First-principles data

According to GGA-PBEsol, hexagonal BiSnRb (space group P63mc) (remark: doubtful) has a static k value of 22.